Calculated properties

MgCdZnTeO6 (R3) was studied in r²SCAN, where its reciprocal of the direction-averaged inverse hole effective mass equals 2.421 m0.

Pb₄Cd₂S₃Se₃ (C2/m, no. 12) (+1.5% uniaxial strain along [010]) was studied in PBEsol, where its strain energy equals 1.162 meV per atom and its σ (uniaxial, tension positive) equals 0.992 GPa.

Within HSE06, Cd₃ZnSe₂Te₂ (R3m, no. 160) is found to have a volume per atom of 30.5 Å^3/atom.

ScAlN2 (P3m1) (-1.5% uniaxial strain along [11-20]) was studied in PET-MAD-S 1.6 (machine-learned potential), where its volume per atom equals 12.3 Å^3/atom.